[r²SCAN] MgZn2N2 (space group No. 164): rms displacement at 298 K (Mg, c) = 0.095 Å, rms displacement at 298 K (Mg, perpendicular to c) = 0.103 Å, rms displacement at 298 K (Zn, c) = 0.109 Å, rms displacement at 298 K (Zn, perpendicular to c) = 0.082 Å, rms displacement at 298 K (N, c) = 0.100 Å, rms displacement at 298 K (N, perpendicular to c) = 0.073 Å
[r2SCAN+rVV10] BaCuSb (space group P63/mmc): rms displacement at 298 K (Ba, c) = 0.100 Å, rms displacement at 298 K (Ba, perpendicular to c) = 0.100 Å, rms displacement at 298 K (Cu, c) = 0.121 Å, rms displacement at 298 K (Cu, perpendicular to c) = 0.102 Å, rms displacement at 298 K (Sb, c) = 0.106 Å, rms displacement at 298 K (Sb, perpendicular to c) = 0.083 Å
[r²SCAN] MoRu3 (space group No. 25): rms displacement at 298 K (Mo, a) = 0.055 Å, rms displacement at 298 K (Mo, b) = 0.060 Å, rms displacement at 298 K (Mo, c) = 0.054 Å, rms displacement at 298 K (Ru, a) = 0.054 Å, rms displacement at 298 K (Ru, b) = 0.056 Å, rms displacement at 298 K (Ru, c) = 0.052 Å
[r2SCAN+rVV10] Ba2CuAsO (space group No. 11): rms displacement at 298 K (As, a) = 0.096 Å, rms displacement at 298 K (As, b) = 0.084 Å, rms displacement at 298 K (As, c) = 0.105 Å, rms displacement at 298 K (O, a) = 0.099 Å, rms displacement at 298 K (O, b) = 0.111 Å, rms displacement at 298 K (O, c) = 0.132 Å